First-principles data

Q: What does HSE06 on r2SCAN+rVV10 geometries give for a bilayer of BiTeI (Te-Bi-I from the bottom) on BiTeI (I-Bi-Te from the bottom) in AcB CbA stacking (atomic planes listed from the bottom, A/B/C for anions and a/b/c for cations) (remark: not checked against measurements)?
A: The Γ-point valence band edge referenced to the upper vacuum level is -6.061 eV, the VBM weight on layer 1 from the bottom is 50 %, the VBM weight on layer 2 from the bottom is 50 %, the CBM at Γ vs. vacuum (top surface) is -4.305 eV, the wavefunction weight on layer 1 from the bottom at the conduction band edge Ec is 50 % and the wavefunction weight on layer 2 from the bottom at the conduction band edge Ec is 50 %.

Q: What does RPBE//rev-vdW-DF2 give for the reaction MoH2Cp2(g) + 4 SiCl4(g) + 4 H2(g) → MoSi2(s) + 2 cyclo[CH(SiCl3)CHCHCHCH](g) + 10 HCl(g) (remark: this method missed its lab check, putting depositions too far uphill)?
A: The reaction energy (electronic) is 5.51 eV, the free energy change of the reaction at 200 °C, 1 bar of each gas is 3.03 eV, the free energy change of the reaction at 300 °C, 1 bar of each gas is 2.51 eV and the free energy change of the reaction at 400 °C, 1 bar of each gas is 2.00 eV.

Task: estimate the rev-vdW-DF2//r2SCAN+rVV10 result for the reaction OH* + N2H4 → NHNH2* + H2O (surface group's replacement) on hydroxylated α-Al2O3(0001), with 15.3 bridging OH per nm² (1.37 nm² cell) (remark: not checked against measurements).
Answer: initial-state adsorption energy ΔE_ads (negative if energetically favourable) -0.67 eV and reaction energy from separated reactants to separated products at the most favorable site found 0.65 eV

Q: What does DFT-r2SCAN give for O diffusion along the Σ7 (111) twist grain boundary in fcc Cu (remark: this method missed its lab check)?
A: The energy of O in the substitutional position above its ground-state configuration there is 0.52 eV and the E(O_i) − E(most stable O state there) is 0.00 eV.

Task: estimate the HSE06 + one-dimensional multiphonon theory result for a S–vacancy defect pair (SN–VGa) in wurtzite GaN (total magnetic moment 1 μB for q = -1 and 0 μB for q = -2) (remark: from an extrapolated curve; other routes probably dominate; such values missed their lab check badly, and real capture can be far faster).
Answer: direct non-radiative multiphonon capture cross-section for holes at 300 K, defect initially in charge state -2 6.4e-20 cm², direct non-radiative multiphonon capture cross-section for holes at 150 K, defect initially in charge state -2 2.9e-20 cm², direct non-radiative multiphonon capture cross-section for holes at 450 K, defect initially in charge state -2 2.7e-19 cm², nonradiative hole capture coefficient at 300 K, direct multiphonon emission, for a centre initially in charge state -2 6.5e-13 cm³/s and Ea of the hole-capture cross-section σp(T) around 300 K (initial charge state q = -2) 0.07 eV

Q: What does harmonic transition-state theory on RPBE//rev-vdW-DF2 give for the reaction RuCl2(CO)3* → RuCl2(CO)2* + CO* on Ru(0001) precovered with 3.9 Cl per nm² (1.02 nm² cell) (remark: the layer rearranges into a higher form than its reference, and a lower one may exist; the saddle has no imaginary mode on a rigid slab; may be too fast, as any rise to the separated fragments isn't counted)?
A: The 200 °C forward rate constant, log10(k/s⁻¹) is 8.7, the 300 °C forward rate constant, log10(k/s⁻¹) is 9.2 and the 400 °C forward rate constant, log10(k/s⁻¹) is 9.6.

Q: What does rev-vdW-DF2 give for the band of the torsion of OH bonded to Ga (one mode per cell) at the reacting site before the step O-HfCl3* + H2O → O-HfCl2(OH)* + HCl (earlier: HfCl4 binds at O-H and loses Cl as HCl) on amorphous InGaZnO₄ surface carrying 6.9 × 10¹⁴ OH/cm² (lateral cell size 1.2 nm²) (remark: such values missed their lab check in r2SCAN+rVV10; one small patch, and a learned potential made the glass; other bonds also changed, which the equation doesn't show)?
A: The harmonic vibrational frequency is 555 cm^-1.

Q: What does r2SCAN + T-matrix and Boltzmann transport give for a K substitutional on Si (KSi) in 4H-CSi [P6₃mc, No. 186] (4H, Si(k) site, charge state +1, 2 unpaired electrons, free-carrier scattering neglected, defect concentration 1 × 10²⁰ cm⁻³) (remark: this method missed its lab check on dopants that give free carriers; the defect's scattering is probably a little low; leaves out scattering by the defect's spin or reorientation)?
A: The average inverse relaxation time for phonon-defect scattering at 2 THz is 1.2 ns⁻¹, the average inverse relaxation time for phonon-defect scattering at 3 THz is 10 ns⁻¹, the average inverse relaxation time for phonon-defect scattering at 4 THz is 160 ns⁻¹, the average inverse relaxation time for phonon-defect scattering at 6 THz is 120 ns⁻¹, the average inverse relaxation time for phonon-defect scattering at 8 THz is 110 ns⁻¹ and the average inverse relaxation time for phonon-defect scattering at 12 THz is 110 ns⁻¹.

Q: What does DFT-HSE06 give for a Co substitutional on Y (CoY) in cubic O₃Y₂ [Ia-3, No. 206] (at the Y site with 6 O neighbors (average distance 2.28 Å), spin moment 5 μB in the +3 charge state and 6 μB in the +2 charge state) (remark: the same atoms are lower as another defect; may be a broken-symmetry spin state; the spin is unsure; such values missed their lab check)?
A: The effective vibrational quantum ħΩ at charge +3 along the generalized coordinate Q between charge states +3 and +2 is 31 meV, the Franck–Condon relaxation energy in charge state +2 after a vertical transition from charge state +3 is 1.18 eV, the Huang–Rhys factor for lattice relaxation after the charge-state change +3 → +2, evaluated in charge state +2 is 31 and the effective vibrational quantum ħΩ at charge +2 along the generalized coordinate Q between charge states +3 and +2 is 33 meV.

Q: What does DFT-r2SCAN give for the 16 O atoms (those within 4 Å of the defect) at an O vacancy with one H 2.7 Å away (charge -1; as H on metal; the missing O was bonded to 4 In; the metals nearest to the vacant site are In at 1.9 Å, In at 2.3 Å, In at 2.6 Å, In at 2.7 Å and In at 2.8 Å) in amorphous In-Ga-Zn oxide (In:Ga:Zn = 3:1:1) (remark: not checked against measurements; a learned potential made the glass; it may ionize in a larger cell; metals trap two of the electrons, and in HSE06 such forms are almost never as stable as charge +1; without the cell's charged background, about 0.2 eV higher per unit of positive charge)?
A: The initial-state ⟨EB(defect) − EB(no defect)⟩ for the O 1s level of the same atoms is -0.08 eV.

Q: What does DFT (LDA) give for polar orthorhombic (Pca21) Hf₀.₅Zr₀.₅O₂ with Y on 3.12% of the cation sites and P on 3.12% of the cation sites (zero external stress, single Hf₁₅Zr₁₅YPO₆₄ SQS cell, concerted ferroelectric switching via tetragonal geometry) (remark: not checked against measurements; probably an upper bound)?
A: The ΔEsw (switching barrier) is 23.2 meV per formula unit.

Q: What does DFT-HSE06 give for a Ga–Mo defect pair (GaIn–MoIn) in cubic In₂O₃ (charge +1, spin 1, on the In site with 6 O at a mean 2.18 Å and the In site with 6 O at a mean 2.19 Å, about C1 symmetry, nucleus: In with 6 O at 2.11 to 2.28 Å, 3.38 Å from the atom with the most spin) (remark: the isotropic part lacks core polarization)?
A: The Fermi contact hyperfine parameter a of ¹¹⁵In is 70.5 MHz and the axial hyperfine parameter b for indium-115 (with A∥ = a + 2b) is 1.15 MHz.

Task: estimate the LAK on r2SCAN geometries result for a Ga atom (bonded to 5 O; 3.59 Å from the defect) at an O vacancy holding one H (charge +1; as H on metal; the missing O was bonded to 3 Ga; nearest metals Ga at 1.9 Å, Ga at 2.2 Å, Ga at 2.5 Å, Ga at 3.4 Å and Ga at 3.4 Å) in amorphous indium gallium oxide with an atomic In:Ga ratio of 1:5 (remark: such values missed their lab check; a learned potential made the glass; includes a lasting rearrangement of the glass).
Answer: C_Q (e²qQ/h) of ⁷¹Ga -14.4 MHz

Task: estimate the r2SCAN + Landauer transport result for the P-doped Σ11(113)[1-10] symmetric tilt grain boundary in bcc Mo (replacing Mo, 1.01 solute atoms per nm²) (remark: this method missed its lab check on pure metals' clean boundaries; may not be converged).
Answer: ΔγGB (specific resistance change from the clean GB) 0.017 fΩ m², resistance–area product (RA) 0.875 fΩ m², ⟨R⟩, average electron reflection probability 51.6 % and ballistic Landauer conductance per unit area 0.5899 ×10¹⁵ S/m²

Q: What does HISS give for an Al–Al defect pair (AlHf–AlHf) in monoclinic HfO₂ [P2₁/c, No. 14] (N↑ − N↓ equivalent to 1 μB at q = -1 and 0 μB at q = -2, higher-lying local minimum at q = -2) (remark: one charge is never the lowest (negative U); one vibration describes it poorly; such values missed their lab check)?
A: The Huang–Rhys factor for lattice relaxation after the charge-state change -2 → -1, evaluated in charge state -1 is 33, the effective vibrational quantum ħΩ at charge -1 along the generalized coordinate Q between charge states -1 and -2 is 42 meV, the Huang–Rhys factor for lattice relaxation after the charge-state change -1 → -2, evaluated in charge state -2 is 39, the effective vibrational quantum ħΩ at charge -2 along the generalized coordinate Q between charge states -1 and -2 is 51 meV and the PL band width W(0 K) for electron capture by the -1 state is 0.50 eV.

Q: What does G0W0@ωB97X-D3(BJ)//ωB97X-D3(BJ) give for gaseous CBr3I (name: tribromoiodomethane)?
A: The negative of the energy of occupied level 1 relative to vacuum, counted from the highest, degenerate levels grouped is 9.9 eV, the negative of the energy of occupied level 2 relative to vacuum, counted from the highest, degenerate levels grouped is 10.4 eV, the negative of the energy of occupied level 3 relative to vacuum, counted from the highest, degenerate levels grouped is 11.0 eV, the negative of the energy of occupied level 4 relative to vacuum, counted from the highest, degenerate levels grouped is 11.9 eV, the negative of the energy of occupied level 5 relative to vacuum, counted from the highest, degenerate levels grouped is 14.7 eV and the negative of the energy of occupied level 6 relative to vacuum, counted from the highest, degenerate levels grouped is 15.1 eV.

Q: What does HSE06 on r2SCAN geometries give for an O atom (bonded to 2 In, 1 Ga and 1 Zn; 3.09 Å from the defect) at an O vacancy holding two H (charge 0; as two H on metals; the missing O was bonded to 1 In, 1 Ga and 1 Zn; nearest metals Zn at 2.1 Å, Ga at 2.2 Å, In at 2.6 Å, Ga at 2.8 Å and Zn at 3.1 Å) in amorphous indium gallium zinc oxide with an atomic ratio of In:Ga:Zn = 1:4:1 (remark: such values missed their lab check; a learned potential made the glass)?
A: The C_Q(¹⁷O) is 3.51 MHz.

Q: What does DFT-r2SCAN give for S at a substitutional site (SAl) in fcc Al (remark: the same calculation in PBEsol missed its lab check)?
A: The P_min, lowest principal value of the elastic dipole tensor Pij (P > 0 for expansion) is 2.5 eV, the second-largest principal component of the elastic dipole tensor (positive if the defect expands the lattice) is 4.6 eV and the maximum eigenvalue of the elastic dipole tensor Pij (positive = expansive) is 4.6 eV.

Q: What does harmonic transition-state theory on rev-vdW-DF2 give for the step Ti(CH₃)Cl₃* + SiI₃* → Ti(CH₃)Cl₂* + SiClI₃* on the Si-terminated (021) facet of C49-TiSi₂ (axes a < c < b) (remark: this method missed its lab check on barriers; an adsorbed state has a lower form, perhaps behind a barrier; the surface itself rearranges; an adsorbate has partly split; DFT didn't follow the whole path)?
A: The log10 k_fwd (s⁻¹ per site, unit coverages) at 200 °C is 5.1, the log10 k_fwd (s⁻¹ per site, unit coverages) at 300 °C is 6.3 and the log10 k_fwd (s⁻¹ per site, unit coverages) at 400 °C is 7.2.

Q: What does r2SCAN with half a core hole give for an O atom (neighbours Zn at 1.94 Å (which has 4 O), Zn at 2.01 Å (4 O), Zn at 2.02 Å (4 O), Zn at 2.03 Å (4 O)) in amorphous gallium zinc oxide with an atomic Ga:Zn ratio of 1:5 (defect-free, melt-quenched sample 4, broadened by 1 eV, energy scale aligned to the experimental peak of ZnO) (remark: not checked against measurements; a learned potential made the glass)?
A: The absolute height of the 1st of 2 peaks in the oxygen K-edge absorption spectrum is 1.17 Mb and the σ_abs at O K-edge peak 2 of 2 is 0.69 Mb.

Q: What does DD-RSH-CAM give for Fe on Ta's site in ferroelectric LiTaO3 [R3c] (remark: less sure for a partly filled d or f shell; this method missed its lab check)?
A: The charge-state transition level (+1/0) referenced to the VBM is 2.17 eV, the donor ionization energy (+1/0) is 4.38 eV, the charge-state transition level (0/-2) referenced to the VBM is 2.22 eV, the charge-state transition level (0/-2) under the CBM is 4.32 eV, the charge-state transition level (-2/-3) referenced to the VBM is 5.39 eV and the charge-state transition level (-2/-3) under the CBM is 1.15 eV.

Q: What does rev-vdW-DF2 give for the band of the antisymmetric Sn-H stretch of SnH2 bonded to Ge (one mode per cell) at the reacting site after the step SnH4(g) → SnH3* + H* (at neighbouring atoms of two dimers in one row (bare Si and bare Ge)) on clean Si(001)-2×1 (2.4 nm² cell) (remark: the product may have lower forms)?
A: The harmonic vibrational frequency is 1812 cm^-1.

Q: What does DFT (LDA) give for barium and niobium co-doped tetragonal-phase ZrO₂ (P42/nmc), at 6.25% and 12.5% of cation sites, respectively (fully relaxed Zr₂₆Nb₄Ba₂O₆₄ supercell, one special quasi-random structure) (remark: the same calculation in r2SCAN+rVV10 missed its lab check; the tetragonal cell is distorted, and is tetragonal only on average)?
A: The ΔE relative to the polar Pca2_1 phase is 3.3 meV per formula unit.

Task: estimate the r2SCAN+rVV10 result for the reaction O-H* + Ta(NMe2)5 → O-Ta(NMe2)4* + HNMe2 (first ligand exchange) on hydroxylated β-Ga₂O₃(010) with 5.8 terminal and 5.8 bridging OH/nm² (1.37 nm² slab cell).
Answer: net Bader charge of the reacting H atom at the saddle point 0.57 e, net Bader charge of the reacting Ta atom at the saddle point 2.73 e and net Bader charge of the reacting N atom at the saddle point -1.20 e